{"compound": "AgInSe2", "space_group": "R-3m", "method": "r2SCAN+SOC", "remark": "The undoped crystal's own electrons and holes change the coefficient by 10 μV/K or more up to 10²¹ per cm³ at 300 K, up to 10²¹ at 600 K and up to 10²¹ at 900 K, and the second set's often at heavier doping and lower temperature too. Those values hang on the overlap, and on giving electrons and holes the same relaxation time. r2SCAN can close a real gap. HSE06 gives these bands a gap of 0.15 eV", "intrinsic Seebeck coefficient at 300 K with DOS scattering [uV/K]": -66, "intrinsic Seebeck coefficient at 600 K with DOS scattering [uV/K]": -88, "intrinsic Seebeck coefficient at 900 K with DOS scattering [uV/K]": -94}
{"compound": "triclinic BaAg2GeTe3S", "space_group": "P1", "method": "HSE06+SOC", "intrinsic Seebeck coefficient at 300 K with DOS scattering [uV/K]": -319, "intrinsic Seebeck coefficient at 600 K with DOS scattering [uV/K]": -192, "intrinsic Seebeck coefficient at 900 K with DOS scattering [uV/K]": -140}
{"compound": "Ca3Rh(CN)3", "space_group": "P63/m", "method": "HSE06+SOC", "intrinsic Seebeck coefficient at 900 K with DOS scattering [uV/K]": -719}
{"compound": "cubic InGa3Sb4", "space_group": "P-43m", "method": "r2SCAN+SOC", "remark": "The undoped crystal's own electrons and holes change the coefficient by 10 μV/K or more up to 10¹⁹ per cm³ at 300 K, up to 10¹⁹ at 600 K and up to 10¹⁹ at 900 K, and the second set's often at heavier doping and lower temperature too. Those values, of which some even have their sign reversed, hang on the gap, and on giving electrons and holes the same relaxation time. r2SCAN can close a real gap", "intrinsic Seebeck coefficient at 300 K with DOS scattering [uV/K]": -17, "intrinsic Seebeck coefficient at 600 K with DOS scattering [uV/K]": 1, "intrinsic Seebeck coefficient at 900 K with DOS scattering [uV/K]": -2}
{"compound": "orthorhombic HgCd2Te3", "space_group": "Cmc21", "method": "r2SCAN+SOC", "remark": "The undoped crystal's own electrons and holes change the coefficient by 10 μV/K or more up to 10¹⁸ per cm³ at 600 K and up to 10¹⁹ at 900 K, and the second set's often at heavier doping and lower temperature too. Those values, of which some even have their sign reversed, hang on the gap, and on giving electrons and holes the same relaxation time. r2SCAN usually makes a gap too narrow. HSE06 gives these bands a gap of 0.76 eV", "intrinsic Seebeck coefficient at 300 K with DOS scattering [uV/K]": -733, "intrinsic Seebeck coefficient at 600 K with DOS scattering [uV/K]": -355, "intrinsic Seebeck coefficient at 900 K with DOS scattering [uV/K]": -232}
{"compound": "tetragonal AuInTe2", "space_group": "I-42m", "method": "r2SCAN+SOC", "intrinsic Seebeck coefficient at 900 K with DOS scattering [uV/K]": -715}
{"compound": "rhombohedral TiNb3O6", "space_group": "R-3", "method": "HSE06+SOC", "intrinsic Seebeck coefficient at 900 K with DOS scattering [uV/K]": 311}
{"compound": "Tl2HgSiSe4", "space_group": "I-42m", "method": "HSE06+SOC", "intrinsic Seebeck coefficient at 600 K with DOS scattering [uV/K]": -544, "intrinsic Seebeck coefficient at 900 K with DOS scattering [uV/K]": -408}
{"compound": "orthorhombic CuS2F", "space_group": "C2221", "method": "HSE06+SOC", "intrinsic Seebeck coefficient at 300 K with DOS scattering [uV/K]": 4, "intrinsic Seebeck coefficient at 600 K with DOS scattering [uV/K]": 7, "intrinsic Seebeck coefficient at 900 K with DOS scattering [uV/K]": 7}
{"compound": "BaAg2Se2", "space_group": "P-3m1", "method": "HSE06+SOC", "intrinsic Seebeck coefficient at 900 K with DOS scattering [uV/K]": -846}
{"compound": "orthorhombic BaNb2O4", "space_group": "Pbcm", "method": "r2SCAN+SOC", "remark": "The undoped crystal's own electrons and holes change the coefficient by 10 μV/K or more up to 10¹⁸ per cm³ at 900 K, and the second set's often at heavier doping and lower temperature too. Those values hang on the gap, and on giving electrons and holes the same relaxation time. r2SCAN usually makes a gap too narrow. HSE06 gives these bands a gap of 1.46 eV", "intrinsic Seebeck coefficient at 600 K with DOS scattering [uV/K]": 770, "intrinsic Seebeck coefficient at 900 K with DOS scattering [uV/K]": 503}
{"compound": "trirutile-type magnesium bismuthate", "method": "r2SCAN+SOC", "remark": "The undoped crystal's own electrons and holes change the coefficient by 10 μV/K or more up to 10¹⁹ per cm³ at 300 K, up to 10²⁰ at 600 K and up to 10²⁰ at 900 K, and the second set's often at heavier doping and lower temperature too. Those values, of which some even have their sign reversed, hang on the gap, and on giving electrons and holes the same relaxation time. r2SCAN usually makes a gap too narrow. HSE06 gives these bands a gap of 1.09 eV", "intrinsic Seebeck coefficient at 300 K with DOS scattering [uV/K]": -260, "intrinsic Seebeck coefficient at 600 K with DOS scattering [uV/K]": -157, "intrinsic Seebeck coefficient at 900 K with DOS scattering [uV/K]": -123}
{"compound": "orthorhombic Hg2CdSe2S", "space_group": "Cmc21", "method": "r2SCAN+SOC", "remark": "The undoped crystal's own electrons and holes change the coefficient by 10 μV/K or more up to 10¹⁹ per cm³ at 300 K, up to 10¹⁹ at 600 K and up to 10²⁰ at 900 K, and the second set's often at heavier doping and lower temperature too. Those values, of which some even have their sign reversed, hang on the gap, and on giving electrons and holes the same relaxation time. r2SCAN usually makes a gap too narrow. HSE06 gives these bands a gap of 0.54 eV", "intrinsic Seebeck coefficient at 300 K with DOS scattering [uV/K]": -93, "intrinsic Seebeck coefficient at 600 K with DOS scattering [uV/K]": -48, "intrinsic Seebeck coefficient at 900 K with DOS scattering [uV/K]": -39}
{"compound": "monoclinic CuMo2SbO8", "space_group": "C2/c", "method": "r2SCAN+SOC", "remark": "The undoped crystal's own electrons and holes change the coefficient by 10 μV/K or more up to 10¹⁹ per cm³ at 600 K and up to 10²⁰ at 900 K, and the second set's often at heavier doping and lower temperature too. Those values, of which some even have their sign reversed, hang on the gap, and on giving electrons and holes the same relaxation time. r2SCAN usually makes a gap too narrow. HSE06 gives these bands a gap of 1.51 eV; The holes are so heavy that they may hop rather than move in bands, which the calculation assumes", "intrinsic Seebeck coefficient at 600 K with DOS scattering [uV/K]": -610, "intrinsic Seebeck coefficient at 900 K with DOS scattering [uV/K]": -426}
{"compound": "CaCu2O4", "space_group": "Pmna", "method": "r2SCAN+SOC", "remark": "The undoped crystal's own electrons and holes change the coefficient by 10 μV/K or more up to 10¹⁹ per cm³ at 900 K, and the second set's often at heavier doping and lower temperature too. Those values, of which some even have their sign reversed, hang on the gap, and on giving electrons and holes the same relaxation time. r2SCAN usually makes a gap too narrow. HSE06 gives these bands a gap of 2.52 eV", "intrinsic Seebeck coefficient at 600 K with DOS scattering [uV/K]": -550, "intrinsic Seebeck coefficient at 900 K with DOS scattering [uV/K]": -473}
{"compound": "monoclinic PdSnS3", "space_group": "C2/m", "method": "r2SCAN+SOC", "remark": "The undoped crystal's own electrons and holes change the coefficient by 10 μV/K or more up to 10¹⁸ per cm³ at 900 K, and the second set's often at heavier doping and lower temperature too. Those values hang on the gap, and on giving electrons and holes the same relaxation time. r2SCAN usually makes a gap too narrow. HSE06 gives these bands a gap of 1.97 eV", "intrinsic Seebeck coefficient at 600 K with DOS scattering [uV/K]": -714, "intrinsic Seebeck coefficient at 900 K with DOS scattering [uV/K]": -492}
{"compound": "HgCd3Te4", "space_group": "I-42m", "method": "HSE06+SOC", "intrinsic Seebeck coefficient at 600 K with DOS scattering [uV/K]": -719, "intrinsic Seebeck coefficient at 900 K with DOS scattering [uV/K]": -476}
{"compound": "Cu2InGaO4", "space_group": "P-3m1", "method": "r2SCAN+SOC", "remark": "The undoped crystal's own electrons and holes change the coefficient by 10 μV/K or more up to 10¹⁸ per cm³ at 600 K and up to 10¹⁹ at 900 K, and the second set's often at heavier doping and lower temperature too. Those values, of which some even have their sign reversed, hang on the gap, and on giving electrons and holes the same relaxation time. r2SCAN usually makes a gap too narrow. HSE06 gives these bands a gap of 1.86 eV", "intrinsic Seebeck coefficient at 600 K with DOS scattering [uV/K]": -624, "intrinsic Seebeck coefficient at 900 K with DOS scattering [uV/K]": -411}
{"compound": "orthorhombic MgSiAsP", "space_group": "I212121", "method": "r2SCAN+SOC", "intrinsic Seebeck coefficient at 900 K with DOS scattering [uV/K]": -767}
{"compound": "tetragonal BiAl2S4", "space_group": "P4/nnc", "method": "r2SCAN+SOC", "intrinsic Seebeck coefficient at 900 K with DOS scattering [uV/K]": 347}
{"compound": "CuGaTeS", "space_group": "Cc", "method": "r2SCAN+SOC", "remark": "The undoped crystal's own electrons and holes change the coefficient by 10 μV/K or more up to 10¹⁸ per cm³ at 900 K, and the second set's often at heavier doping and lower temperature too. Those values hang on the gap, and on giving electrons and holes the same relaxation time. r2SCAN usually makes a gap too narrow. HSE06 gives these bands a gap of 1.55 eV", "intrinsic Seebeck coefficient at 600 K with DOS scattering [uV/K]": -745, "intrinsic Seebeck coefficient at 900 K with DOS scattering [uV/K]": -494}
{"compound": "InTeSe3", "space_group": "P21/m", "method": "r2SCAN+SOC", "remark": "The undoped crystal's own electrons and holes change the coefficient by 10 μV/K or more up to 10²¹ per cm³ at 300 K, up to 10²¹ at 600 K and up to 10²¹ at 900 K, and the second set's often at heavier doping and lower temperature too. Those values hang on the overlap, and on giving electrons and holes the same relaxation time. r2SCAN can close a real gap. HSE06 gives these bands no gap", "intrinsic Seebeck coefficient at 300 K with DOS scattering [uV/K]": -9, "intrinsic Seebeck coefficient at 600 K with DOS scattering [uV/K]": -13, "intrinsic Seebeck coefficient at 900 K with DOS scattering [uV/K]": -18}
{"compound": "hexagonal molybdenum(IV) sulfide", "space_group": "P63/mmc", "method": "r2SCAN+SOC", "intrinsic Seebeck coefficient at 900 K with DOS scattering [uV/K]": 462}
{"compound": "cubic MgHg3Te4", "space_group": "P-43m", "method": "HSE06+SOC", "intrinsic Seebeck coefficient at 300 K with DOS scattering [uV/K]": -765, "intrinsic Seebeck coefficient at 600 K with DOS scattering [uV/K]": -368, "intrinsic Seebeck coefficient at 900 K with DOS scattering [uV/K]": -240}